Relaxed structures from a DFT study of these cases:
- tricarbonyl(trimethylenemethane)ruthenium adsorbed on a full inhibitor layer of benzoic acid (bound by PhCOOH + OH* → C7H5O2* + H2O; 3.4 per nm²) on amorphous SiO2 with 4.1 OH per nm²
- the reaction [C7H5O2]* + Ru(tmm)(CO)3 → [C7H5O2]Ru(tmm)(CO)2* + CO (Ru(tmm)(CO)3 = tricarbonyl(trimethylenemethane)ruthenium) at a full inhibitor layer of benzoic acid (bound by PhCOOH + OH* → C7H5O2* + H2O; 3.4 per nm²) on amorphous SiO2 with 4.1 OH per nm²
- the reaction O-H* + Ru(tmm)(CO)3 → O-Ru(CO)3(tmm·H)* (Ru(tmm)(CO)3 = tricarbonyl(trimethylenemethane)ruthenium) at a full inhibitor layer of benzoic acid (bound by PhCOOH + OH* → C7H5O2* + H2O; 3.4 per nm²) on amorphous SiO2 with 4.1 OH per nm²
- tricarbonyl(trimethylenemethane)ruthenium adsorbed on a full inhibitor layer of benzoic acid (bound by PhCOOH + OH* → C7H5O2* + H2O; 3.4 per nm²), less one molecule per cell, on amorphous SiO2 with 4.1 OH per nm²
- the reaction [C7H5O2]* + Ru(tmm)(CO)3 → [C7H5O2]Ru(tmm)(CO)2* + CO (Ru(tmm)(CO)3 = tricarbonyl(trimethylenemethane)ruthenium) at a full inhibitor layer of benzoic acid (bound by PhCOOH + OH* → C7H5O2* + H2O; 3.4 per nm²), less one molecule per cell, on amorphous SiO2 with 4.1 OH per nm²
- the reaction O-H* + Ru(tmm)(CO)3 → O-Ru(CO)3(tmm·H)* (Ru(tmm)(CO)3 = tricarbonyl(trimethylenemethane)ruthenium) at a full inhibitor layer of benzoic acid (bound by PhCOOH + OH* → C7H5O2* + H2O; 3.4 per nm²), less one molecule per cell, on amorphous SiO2 with 4.1 OH per nm²

They can include metastable forms and reference structures, such as a clean host or a free molecule. Learned potentials proposed many of the starting structures, and made any amorphous part.

A slab (C35H34O67RuSi29), relaxed in r2SCAN+rVV10 with the first 34 atoms held:
166
Lattice="12.0481 0 0 -0.1842 12.0409 0 0 0 30" pbc="T T F"
H 6.495 8.504 6
H 1.397 2.37 6.221
H 5.891 4.253 6.189
H 11.44 11.547 6.236
O 0.269 11.591 6.618
O 0.771 2.226 6.933
O 8.161 3.645 7.092
H 10.633 4.226 7.212
Si 6.606 3.958 7.436
Si 6.571 8.685 7.449
Si 0.771 0.764 7.654
O 7.192 10.182 7.744
H 2.94 4.14 7.884
Si 9.444 3.98 8.027
O 5.941 2.668 8.148
O 7.549 7.546 8.092
O 5.076 8.57 8.086
O 2.237 0.405 8.21
O 6.488 5.182 8.481
O 9.145 0.083 8.704
O 11.695 0.874 8.784
O 9.067 5.368 8.81
O 3.884 10.753 8.875
O 9.703 2.679 8.951
Si 7.654 6.183 8.968
Si 7.948 10.878 9.001
Si 3.326 0.06 9.346
Si 10.2 1.178 9.301
Si 4.285 9.267 9.312
O 8.806 9.659 9.647
O 2.968 8.441 9.835
O 6.863 11.426 10.101
O 5.329 9.28 10.562
O 2.308 11.819 10.685
Si 3.01 4.298 9.33
O 2.987 5.892 9.483
O 4.467 1.166 9.658
Si 5.358 2.517 9.665
O 4.386 3.755 9.983
O 1.807 3.568 10.136
O 7.3 6.468 10.511
Si 2.841 7.027 10.593
O 6.521 2.606 10.804
O 10.352 1.114 10.9
Si 9.193 9.483 11.218
O 1.412 6.794 11.33
O 11.735 3.308 11.541
O 10.665 10.036 11.512
O 4.134 7.04 11.586
O 9.023 3.198 11.74
Si 1.307 3.32 11.66
O 9.008 7.971 11.732
Si 7.101 11.501 11.704
Si 10.446 2.404 11.889
Si 7.665 7.081 11.948
Si 4.974 8.4 11.924
Si 7.604 2.44 11.997
Si 2.016 0.291 12.139
O 7.973 0.865 12.06
O 8.16 10.357 12.108
O 1.949 1.922 12.217
O 0.336 11.808 12.389
O 6.414 7.959 12.524
O 1.746 4.569 12.62
O 5.856 11.337 12.72
Si 1.223 6.104 12.802
Si 11.413 10.611 12.823
O 4.003 9.263 12.882
O 8.007 5.922 13.004
O 2.782 11.634 13.252
O 10.698 1.868 13.375
O 11.762 6.065 13.429
O 0.203 9.347 13.375
O 7.105 2.764 13.505
O 1.964 7.221 13.739
O 10.354 11.278 13.889
Si 3.386 10.301 13.966
H 7.941 10.223 14.285
Si 1.161 8.496 14.375
Si 5.974 11.286 14.373
Si 10.32 0.756 14.464
Si 8.501 5.829 14.53
Si 7.405 1.889 14.844
O 9.041 4.329 14.758
O 5.575 5.195 14.794
O 9.709 6.886 14.831
O 6.276 0.749 14.931
O 8.818 1.098 14.938
Si 11.278 6.543 14.915
O 2.269 9.55 14.881
O 7.17 10.318 14.855
O 4.578 10.733 14.949
H 1.584 1.896 15.152
O 0.116 7.814 15.426
C 5.998 6.101 15.468
O 11.425 1.036 15.641
H 3.981 2.306 15.576
H 9.423 4.063 15.611
O 1.451 4.82 15.606
O 7.331 6.377 15.553
C 2.081 1.399 15.975
H 3.428 5.801 15.957
O 11.397 5.393 16.107
C 3.426 1.635 16.223
O 7.091 2.795 16.19
C 5.176 6.992 16.31
C 0.55 4.842 16.417
C 12.011 0.162 16.494
C 3.83 6.66 16.479
C 1.369 0.51 16.785
H 6.743 8.383 16.794
O 11.244 11.242 16.934
C 5.709 8.112 16.951
O 9.089 3.085 17.181
C 7.876 3.172 17.209
H 5.323 4.124 17.247
H 9.065 7.719 17.156
C 4.053 1.016 17.298
C 3.03 7.425 17.313
H 5.105 1.199 17.484
H 2.718 3.858 17.538
H 1.987 7.166 17.456
H 11.112 8.988 17.713
C 0.644 4.324 17.791
C 4.896 8.885 17.767
O 8.079 11.309 17.797
C 1.819 11.927 17.861
C 3.564 8.537 17.958
C 3.337 0.154 18.124
C 1.882 3.84 18.224
C 5.835 4.246 18.195
C 9.019 7.386 18.184
H 5.304 9.767 18.247
C 7.136 3.762 18.342
H 10.647 4.707 18.321
H 8.283 6.62 18.406
C 8.455 10.472 18.48
H 1.246 11.241 18.474
H 2.933 9.141 18.6
C 11.601 4.33 18.661
C 11.027 8.607 18.721
C 10.196 7.48 18.991
H 3.644 11.722 18.967
H 4.241 5.342 19.117
C 5.229 4.919 19.248
H 11.863 8.804 19.384
C 2.021 3.341 19.508
H 8.812 3.522 19.647
C 7.806 3.911 19.559
Ru 9.033 9.071 19.664
H 2.98 2.957 19.835
C 11.75 3.836 19.949
C 0.928 3.335 20.37
C 10.002 7.184 20.378
C 7.328 8.737 20.448
C 5.895 5.062 20.459
H 10.909 3.845 20.632
C 7.177 4.541 20.62
H 9.292 6.411 20.646
O 6.32 8.491 20.936
C 9.708 10.231 21.02
H 10.829 7.335 21.062
H 5.419 5.588 21.277
H 1.034 2.94 21.373
H 7.687 4.639 21.572
O 10.157 10.912 21.825

A slab (C35H34O67RuSi29), relaxed in r2SCAN+rVV10 with the first 34 atoms held:
166
Lattice="12.0481 0 0 -0.1842 12.0409 0 0 0 30" pbc="T T F"
H 6.495 8.504 6
H 1.397 2.37 6.221
H 5.891 4.253 6.189
H 11.44 11.547 6.236
O 0.269 11.591 6.618
O 0.771 2.226 6.933
O 8.161 3.645 7.092
H 10.633 4.226 7.212
Si 6.606 3.958 7.436
Si 6.571 8.685 7.449
Si 0.771 0.764 7.654
O 7.192 10.182 7.744
H 2.94 4.14 7.884
Si 9.444 3.98 8.027
O 5.941 2.668 8.148
O 7.549 7.546 8.092
O 5.076 8.57 8.086
O 2.237 0.405 8.21
O 6.488 5.182 8.481
O 9.145 0.083 8.704
O 11.695 0.874 8.784
O 9.067 5.368 8.81
O 3.884 10.753 8.875
O 9.703 2.679 8.951
Si 7.654 6.183 8.968
Si 7.948 10.878 9.001
Si 3.326 0.06 9.346
Si 10.2 1.178 9.301
Si 4.285 9.267 9.312
O 8.806 9.659 9.647
O 2.968 8.441 9.835
O 6.863 11.426 10.101
O 5.329 9.28 10.562
O 2.308 11.819 10.685
Si 3.014 4.3 9.332
O 3.001 5.895 9.465
O 4.47 1.166 9.66
Si 5.364 2.517 9.672
O 4.388 3.754 9.985
O 1.811 3.589 10.158
O 7.308 6.452 10.519
Si 2.851 7.021 10.586
O 6.516 2.61 10.833
O 10.343 1.106 10.903
Si 9.218 9.474 11.203
O 1.427 6.77 11.323
O 10.707 10.003 11.455
O 11.736 3.29 11.559
O 4.15 7.027 11.572
Si 1.31 3.317 11.678
O 9.019 7.966 11.713
Si 7.11 11.479 11.704
O 9.026 3.182 11.774
Si 10.449 2.383 11.905
Si 7.668 7.093 11.947
Si 4.971 8.398 11.915
Si 7.6 2.434 12.03
Si 2.029 0.282 12.148
O 7.945 0.854 12.088
O 8.193 10.354 12.095
O 1.952 1.914 12.22
O 0.356 11.781 12.412
O 6.42 7.989 12.507
O 1.736 4.559 12.66
O 5.869 11.265 12.715
Si 1.225 6.108 12.805
Si 11.424 10.569 12.79
O 3.977 9.245 12.858
O 7.993 5.991 13.065
O 2.81 11.632 13.253
O 10.702 1.839 13.392
O 11.764 6.068 13.424
O 0.197 9.304 13.358
O 7.144 2.755 13.563
O 1.965 7.219 13.74
O 10.296 11.232 13.777
Si 3.383 10.279 13.958
H 7.885 10.055 14.207
Si 10.301 0.673 14.426
Si 1.153 8.49 14.392
Si 5.982 11.215 14.365
Si 8.362 6.146 14.635
O 9.729 7.006 14.786
O 6.25 0.682 14.92
O 8.821 1.05 14.934
Si 7.391 1.795 14.86
Si 11.264 6.56 14.903
O 2.27 9.541 14.874
O 7.222 10.312 14.857
O 4.592 10.658 14.942
O 5.646 5.599 15.019
H 1.283 2.242 15.117
O 8.616 4.729 15.324
O 7.252 7.1 15.419
O 0.128 7.796 15.448
H 3.524 3.168 15.621
C 5.995 6.631 15.558
O 11.363 0.829 15.658
H 7.85 4.244 15.667
C 1.945 1.728 15.803
O 1.477 5.097 15.966
O 11.302 5.346 16.02
C 3.199 2.246 16.089
H 3.429 6.223 16.06
C 0.054 11.962 16.077
O 7.145 2.768 16.185
O 11.856 10.784 16.161
C 1.537 0.532 16.397
C 0.409 4.818 16.472
C 5.155 7.434 16.461
C 3.827 7.042 16.642
C 4.012 1.593 17.007
H 6.717 8.792 17.044
H 10.237 3.422 17.108
H 9.381 9.713 17.058
H 5.678 4.503 17.203
C 5.689 8.492 17.201
H 4.973 2.014 17.262
C 2.196 11.897 17.279
C 7.398 2.386 17.481
C 3.608 0.403 17.603
C 0.23 3.871 17.585
C 3.039 7.696 17.576
O 7.859 1.303 17.743
H 2.007 7.393 17.716
H 1.863 10.955 17.698
C 11.075 3.186 17.754
H 11.536 8.798 17.815
O 8.938 6.123 17.985
C 9.233 10.131 18.046
C 4.896 9.135 18.137
H 2.256 4.121 18.241
C 6.138 4.446 18.182
H 8.415 10.834 18.152
C 3.578 8.735 18.332
H 4.079 11.942 18.304
C 1.328 3.585 18.401
C 7.044 3.422 18.47
C 9.089 7.051 18.637
C 10.992 2.175 18.702
H 5.313 9.941 18.728
H 10.086 1.587 18.782
C 11.339 9.217 18.794
C 10.366 10.259 18.906
H 5.1 6.158 18.95
H 2.969 9.232 19.079
C 5.814 5.372 19.164
C 1.221 2.614 19.381
C 0.036 1.895 19.515
H 0.11 9.196 19.504
C 7.623 3.335 19.738
Ru 9.383 8.608 19.71
H 8.316 2.53 19.947
H 2.069 2.394 20.018
C 10.071 10.67 20.246
H 12.014 1.101 20.251
C 6.413 5.298 20.417
C 7.625 8.755 20.438
H 9.263 11.374 20.407
C 7.322 4.282 20.702
O 6.588 8.864 20.918
H 10.871 10.684 20.977
H 6.168 6.033 21.173
C 10.132 7.678 21.2
H 7.79 4.229 21.677
O 10.605 7.127 22.086

A slab (C35H34O67RuSi29), relaxed in r2SCAN+rVV10 with the first 34 atoms held:
166
Lattice="12.0481 0 0 -0.1842 12.0409 0 0 0 30" pbc="T T F"
H 6.495 8.504 6
H 1.397 2.37 6.221
H 5.891 4.253 6.189
H 11.44 11.547 6.236
O 0.269 11.591 6.618
O 0.771 2.226 6.933
O 8.161 3.645 7.092
H 10.633 4.226 7.212
Si 6.606 3.958 7.436
Si 6.571 8.685 7.449
Si 0.771 0.764 7.654
O 7.192 10.182 7.744
H 2.94 4.14 7.884
Si 9.444 3.98 8.027
O 5.941 2.668 8.148
O 7.549 7.546 8.092
O 5.076 8.57 8.086
O 2.237 0.405 8.21
O 6.488 5.182 8.481
O 9.145 0.083 8.704
O 11.695 0.874 8.784
O 9.067 5.368 8.81
O 3.884 10.753 8.875
O 9.703 2.679 8.951
Si 7.654 6.183 8.968
Si 7.948 10.878 9.001
Si 3.326 0.06 9.346
Si 10.2 1.178 9.301
Si 4.285 9.267 9.312
O 8.806 9.659 9.647
O 2.968 8.441 9.835
O 6.863 11.426 10.101
O 5.329 9.28 10.562
O 2.308 11.819 10.685
Si 3.01 4.298 9.33
O 2.988 5.892 9.482
O 4.467 1.167 9.658
Si 5.357 2.518 9.664
O 4.385 3.755 9.983
O 1.807 3.568 10.136
O 7.302 6.468 10.512
Si 2.842 7.027 10.593
O 6.522 2.607 10.802
O 10.352 1.114 10.901
Si 9.194 9.484 11.218
O 1.412 6.793 11.329
O 11.735 3.308 11.541
O 10.667 10.039 11.511
O 4.135 7.039 11.586
O 9.023 3.198 11.74
Si 1.308 3.32 11.659
O 9.01 7.973 11.731
Si 7.101 11.501 11.705
Si 10.446 2.405 11.888
Si 7.667 7.083 11.948
Si 4.975 8.4 11.924
Si 7.603 2.441 11.996
Si 2.018 0.291 12.14
O 7.97 0.866 12.061
O 8.163 10.359 12.107
O 1.95 1.922 12.217
O 0.339 11.807 12.395
O 6.415 7.959 12.523
O 1.748 4.569 12.62
O 5.858 11.333 12.721
Si 1.225 6.103 12.802
Si 11.411 10.613 12.825
O 4.003 9.261 12.882
O 8.011 5.926 13.005
O 2.788 11.635 13.25
O 10.698 1.87 13.376
O 11.765 6.062 13.431
O 0.194 9.346 13.381
O 7.101 2.768 13.503
O 1.964 7.224 13.736
O 10.348 11.282 13.887
Si 3.387 10.3 13.965
H 7.946 10.226 14.296
Si 1.16 8.497 14.375
Si 5.975 11.285 14.373
Si 10.316 0.759 14.464
Si 8.505 5.83 14.532
Si 7.4 1.893 14.841
O 9.041 4.328 14.759
O 5.571 5.223 14.777
O 9.714 6.884 14.835
O 6.273 0.75 14.926
O 8.814 1.104 14.937
Si 11.283 6.539 14.918
O 2.267 9.553 14.878
O 7.172 10.32 14.86
O 4.58 10.729 14.95
H 1.574 1.906 15.142
O 0.12 7.81 15.429
C 6.001 6.117 15.463
O 11.416 1.036 15.645
H 3.971 2.325 15.558
H 9.419 4.061 15.613
O 1.457 4.831 15.609
O 7.336 6.378 15.557
H 3.423 5.847 15.931
C 2.077 1.407 15.961
O 11.399 5.388 16.11
C 3.421 1.649 16.204
O 7.079 2.8 16.185
C 5.185 7.006 16.315
C 0.554 4.84 16.418
C 12.016 0.156 16.484
C 3.834 6.691 16.469
C 1.373 0.511 16.77
H 6.771 8.363 16.834
O 11.259 11.227 16.918
C 5.731 8.107 16.978
O 9.072 3.085 17.185
C 7.859 3.179 17.206
H 5.302 4.123 17.236
H 9.107 7.714 17.151
C 4.056 1.028 17.274
C 3.04 7.454 17.311
H 1.991 7.209 17.441
H 5.107 1.217 17.457
H 2.727 3.87 17.532
H 11.165 8.976 17.701
C 0.648 4.306 17.786
C 4.925 8.878 17.802
O 8.132 11.288 17.822
C 1.831 11.925 17.839
C 3.587 8.547 17.979
C 3.348 0.157 18.098
C 1.89 3.831 18.216
C 5.813 4.253 18.183
C 9.073 7.369 18.177
C 7.115 3.774 18.334
H 10.644 4.652 18.313
H 5.344 9.744 18.301
H 8.34 6.601 18.399
C 8.517 10.45 18.498
H 1.264 11.233 18.45
H 2.961 9.149 18.627
C 11.601 4.282 18.65
C 11.088 8.585 18.706
H 3.661 11.724 18.937
C 10.258 7.455 18.971
H 4.215 5.349 19.098
C 5.204 4.93 19.231
H -0.117 8.771 19.363
C 2.032 3.314 19.492
C 7.785 3.935 19.55
H 8.792 3.55 19.641
Ru 9.105 9.042 19.669
H 2.994 2.938 19.817
C 11.751 3.768 19.93
C 0.935 3.278 20.349
C 5.87 5.085 20.441
C 10.078 7.145 20.357
C 7.405 8.7 20.466
H 10.907 3.749 20.608
C 7.154 4.571 20.606
H 9.371 6.37 20.625
H 10.911 7.289 21.035
O 6.402 8.454 20.964
C 9.792 10.198 21.023
H 1.043 2.87 21.347
H 5.392 5.616 21.255
H 7.664 4.68 21.556
O 10.243 10.883 21.824

A slab (C28H28O64Si29), relaxed in r2SCAN+rVV10 with the first 34 atoms held:
149
Lattice="12.0481 0 0 -0.1842 12.0409 0 0 0 30" pbc="T T F"
H 6.495 8.504 6
H 1.397 2.37 6.221
H 5.891 4.253 6.189
H 11.44 11.547 6.236
O 0.269 11.591 6.618
O 0.771 2.226 6.933
O 8.161 3.645 7.092
H 10.633 4.226 7.212
Si 6.606 3.958 7.436
Si 6.571 8.685 7.449
Si 0.771 0.764 7.654
O 7.192 10.182 7.744
H 2.94 4.14 7.884
Si 9.444 3.98 8.027
O 5.941 2.668 8.148
O 7.549 7.546 8.092
O 5.076 8.57 8.086
O 2.237 0.405 8.21
O 6.488 5.182 8.481
O 9.145 0.083 8.704
O 11.695 0.874 8.784
O 9.067 5.368 8.81
O 3.884 10.753 8.875
O 9.703 2.679 8.951
Si 7.654 6.183 8.968
Si 7.948 10.878 9.001
Si 3.326 0.06 9.346
Si 10.2 1.178 9.301
Si 4.285 9.267 9.312
O 8.806 9.659 9.647
O 2.968 8.441 9.835
O 6.863 11.426 10.101
O 5.329 9.28 10.562
O 2.308 11.819 10.685
Si 3.012 4.299 9.33
O 2.992 5.893 9.483
O 4.467 1.166 9.659
Si 5.358 2.517 9.663
O 4.386 3.754 9.984
O 1.808 3.574 10.14
O 7.302 6.469 10.512
Si 2.843 7.027 10.593
O 6.526 2.605 10.798
O 10.356 1.114 10.901
Si 9.194 9.483 11.217
O 1.414 6.791 11.33
O 11.738 3.308 11.548
O 10.666 10.037 11.509
O 4.135 7.041 11.588
O 9.029 3.196 11.737
Si 1.311 3.322 11.664
O 9.011 7.971 11.731
Si 7.103 11.502 11.704
Si 10.45 2.401 11.892
Si 7.669 7.081 11.949
Si 4.977 8.4 11.925
Si 7.609 2.441 11.989
Si 2.018 0.291 12.139
O 7.976 0.865 12.059
O 8.159 10.354 12.109
O 1.953 1.923 12.218
O 0.338 11.808 12.395
O 6.418 7.96 12.524
O 1.751 4.569 12.628
O 5.859 11.342 12.722
Si 1.226 6.105 12.804
Si 11.411 10.612 12.823
O 4.011 9.264 12.887
O 8.011 5.923 13.003
O 2.788 11.634 13.248
O 10.702 1.862 13.378
O 11.77 6.061 13.44
O 0.2 9.346 13.375
O 7.103 2.771 13.494
O 1.967 7.223 13.74
O 10.345 11.277 13.881
Si 3.39 10.303 13.966
H 7.919 10.189 14.277
Si 1.161 8.5 14.375
Si 5.974 11.296 14.374
Si 10.316 0.751 14.466
Si 8.527 5.799 14.52
O 9.106 4.306 14.7
O 5.564 5.201 14.734
Si 7.405 1.903 14.834
O 9.709 6.879 14.835
O 6.277 0.762 14.931
O 8.818 1.114 14.945
Si 11.279 6.55 14.921
O 2.271 9.553 14.879
O 7.175 10.343 14.868
O 4.578 10.742 14.951
H 1.53 1.924 15.119
O 0.123 7.815 15.429
H 3.922 2.397 15.499
C 6.017 6.049 15.461
H 9.432 4.016 15.571
O 7.357 6.267 15.579
O 11.403 1.009 15.66
O 1.437 4.763 15.673
C 2.061 1.419 15.916
H 3.423 5.858 15.872
C 3.403 1.692 16.139
O 11.393 5.413 16.124
O 7.089 2.826 16.17
C 5.219 6.932 16.336
C 3.853 6.666 16.449
C 12.035 0.117 16.47
C 0.523 4.842 16.464
C 1.396 0.489 16.719
H 6.848 8.198 16.939
O 11.302 11.182 16.912
C 5.795 7.981 17.054
C 4.072 1.067 17.186
O 9.07 3.211 17.161
C 7.854 3.255 17.182
H 5.221 3.978 17.246
C 3.072 7.43 17.3
H 5.12 1.282 17.356
H 2.011 7.228 17.394
H 2.574 3.648 17.61
C 1.893 11.89 17.756
C 0.577 4.371 17.862
C 5.002 8.751 17.893
C 3.406 0.153 17.998
C 3.647 8.471 18.025
C 5.74 4.178 18.175
C 1.755 3.768 18.306
C 7.086 3.832 18.302
H 10.645 5.01 18.389
H 5.444 9.576 18.438
H 1.358 11.164 18.356
C 11.556 4.546 18.741
H 3.03 9.073 18.681
H 3.75 11.708 18.81
H 4.064 5.13 19.11
C 5.094 4.818 19.224
C 7.769 4.101 19.492
C 1.86 3.327 19.615
H 8.812 3.82 19.563
H 2.774 2.852 19.949
C 11.672 4.115 20.055
C 5.773 5.076 20.407
C 0.794 3.502 20.491
C 7.11 4.709 20.546
H 10.85 4.259 20.746
H 5.26 5.572 21.223
H 0.876 3.163 21.516
H 7.636 4.91 21.471

A slab (C35H34O67RuSi29), relaxed in r2SCAN+rVV10 with the first 34 atoms held:
166
Lattice="12.0481 0 0 -0.1842 12.0409 0 0 0 30" pbc="T T F"
H 6.495 8.504 6
H 1.397 2.37 6.221
H 5.891 4.253 6.189
H 11.44 11.547 6.236
O 0.269 11.591 6.618
O 0.771 2.226 6.933
O 8.161 3.645 7.092
H 10.633 4.226 7.212
Si 6.606 3.958 7.436
Si 6.571 8.685 7.449
Si 0.771 0.764 7.654
O 7.192 10.182 7.744
H 2.94 4.14 7.884
Si 9.444 3.98 8.027
O 5.941 2.668 8.148
O 7.549 7.546 8.092
O 5.076 8.57 8.086
O 2.237 0.405 8.21
O 6.488 5.182 8.481
O 9.145 0.083 8.704
O 11.695 0.874 8.784
O 9.067 5.368 8.81
O 3.884 10.753 8.875
O 9.703 2.679 8.951
Si 7.654 6.183 8.968
Si 7.948 10.878 9.001
Si 3.326 0.06 9.346
Si 10.2 1.178 9.301
Si 4.285 9.267 9.312
O 8.806 9.659 9.647
O 2.968 8.441 9.835
O 6.863 11.426 10.101
O 5.329 9.28 10.562
O 2.308 11.819 10.685
Si 3.017 4.315 9.327
O 2.998 5.904 9.509
O 4.46 1.17 9.659
Si 5.348 2.519 9.652
O 4.384 3.759 9.98
O 1.808 3.591 10.124
O 7.261 6.475 10.496
Si 2.841 7.042 10.616
O 6.525 2.621 10.761
O 10.355 1.129 10.906
Si 9.241 9.462 11.189
O 1.401 6.816 11.343
O 10.731 9.993 11.444
O 11.729 3.353 11.48
Si 1.298 3.346 11.64
O 4.122 7.071 11.625
O 9.012 3.208 11.701
O 9.032 7.939 11.664
Si 7.133 11.455 11.75
Si 7.595 2.443 11.949
Si 10.448 2.45 11.854
Si 7.678 7.086 11.916
Si 4.988 8.425 11.944
O 7.935 0.869 12.047
Si 2.015 0.316 12.122
O 8.256 10.364 12.069
O 1.942 1.949 12.199
O 0.335 11.84 12.332
O 6.434 7.957 12.527
O 1.721 4.585 12.625
Si 1.183 6.116 12.804
Si 11.41 10.646 12.755
O 8.037 5.887 12.924
O 4.036 9.294 12.916
O 6.06 11.173 12.941
O 2.759 11.65 13.239
O 10.736 1.992 13.367
O 7.065 2.817 13.431
O 11.72 6.031 13.442
O 0.172 9.405 13.397
O 10.333 11.41 13.719
O 1.891 7.223 13.774
Si 3.376 10.335 13.976
O 9.36 9.115 14.231
Si 10.298 0.826 14.372
Si 1.099 8.524 14.392
Si 8.439 5.69 14.46
Si 6.024 11.281 14.625
O 9 4.191 14.654
O 5.491 4.803 14.705
H 1.498 1.988 14.849
Si 7.381 1.967 14.773
O 6.247 0.847 14.907
O 8.805 1.181 14.864
Si 11.23 6.49 14.93
O 9.631 6.69 14.933
O 2.252 9.549 14.867
O 4.498 10.846 14.988
H 3.826 2.708 15.304
C 5.839 5.793 15.295
C 9.123 9.423 15.295
O 7.148 6.181 15.375
O 0.013 7.813 15.406
H 9.424 3.955 15.499
O 11.342 0.967 15.639
O 7.004 10.482 15.572
C 2.05 1.56 15.677
O 1.338 4.485 15.755
C 3.346 1.974 15.943
H 6.061 8.484 15.856
C 0.139 0.032 16.132
O 11.369 5.367 16.138
C 4.927 6.664 16.071
O 7.131 2.865 16.158
H 3.503 5.077 16.319
C 5.21 8.004 16.321
O 11.695 10.913 16.279
C 1.464 0.575 16.469
C 0.429 4.7 16.52
C 3.752 6.099 16.571
C 4.013 1.459 17.047
O 9.15 3.151 17.116
C 4.362 8.754 17.124
Ru 8.473 9.762 17.056
H 6.828 0.613 17.151
H 9.244 0.634 17.164
C 7.933 3.206 17.169
H 5.014 1.801 17.263
H 4.566 9.806 17.271
H 5.356 4.054 17.353
C 2.914 6.852 17.379
C 7.882 7.98 17.469
C 2.15 0.031 17.555
C 3.226 8.175 17.671
H 2.271 3.276 17.784
H 2.012 6.411 17.786
C 9.071 11.827 17.833
C 3.41 0.508 17.866
C 0.405 4.311 17.948
C 10.038 9.244 17.877
O 7.765 6.992 18.033
C 6.768 0.095 18.1
H 1.489 11.297 18.143
H 5.746 11.443 18.055
C 5.882 4.101 18.297
H 2.557 8.764 18.29
H 10.012 11.664 18.345
C 7.209 3.682 18.366
H 10.59 5.28 18.402
O 11.005 8.899 18.383
C 7.855 11.437 18.44
C 1.48 3.581 18.456
H 3.931 0.128 18.737
C 11.426 4.722 18.801
H 6.563 0.829 18.888
C 7.771 10.258 19.194
C 5.254 4.598 19.43
H 4.232 4.951 19.365
H 6.791 9.916 19.507
H 8.935 3.419 19.6
C 7.904 3.748 19.575
C 1.527 3.256 19.802
H 8.6 9.911 19.798
H 2.362 2.681 20.185
C 11.486 4.408 20.151
C 5.943 4.652 20.636
C 0.508 3.673 20.652
C 7.266 4.221 20.71
H 10.697 4.74 20.815
H 5.45 5.036 21.522
H 0.548 3.428 21.707
H 7.797 4.259 21.653
